Simulation summary

Formula; Space group; Method; Result
SrCuAlSi2; I-4m2; r²SCAN; ΔHf -0.4 eV atom⁻¹
ordered Sn0.25Ge0.125Si0.625; P3m1, #156; TPSS; mean density of states in a window of roughly ±0.2 eV centred on EF 0.086 states/eV per atom